Calculated properties

Pt2GeSi [Pmn21] by PBEsol => electronic density of states near the Fermi level (within about 0.4 eV) 0.258 states/eV per atom, modulus of rigidity (Hill average) 66.70 GPa, E_Hill 178.2 GPa, highest Γ-point phonon frequency of the simulation cell 389.9 cm-1, Poisson's ratio from the Hill-averaged bulk and shear moduli 0.336, longitudinal wave velocity of the polycrystalline aggregate 4.537 km s⁻¹
Co4Pt [I4/m] by PBEsol+SOC => electronic density of states near the Fermi level (within about 0.4 eV) 1.194 states/eV per atom, maximum local spin moment 1.686 μ_B, maximum on-site orbital magnetic moment (absolute value) 0.077 μ_B
Ta5W [Cmmm] by PBEsol => electronic density of states near the Fermi level (within about 0.4 eV) 1.107 states/eV per atom, highest Γ-point phonon frequency of the simulation cell 181.2 cm-1
Sn2Mo2SSe7 [P3m1] by r²SCAN => electronic density of states near the Fermi level (within about 0.4 eV) 0.216 states/eV per atom